DFT results

A Vac_Rb^{×} center (6-fold site) in Rb4IrO4 (C2/m, monoclinic) (pure-element reservoirs, 36-atom supercell) was studied in PBEsol, where its formation energy equals 1.53 eV. La3Pt2CuIn3 (P-62m, hexagonal) was studied in HSE12s, where its density of states within about 0.4 eV of the Fermi level equals 0.500 states/eV per atom.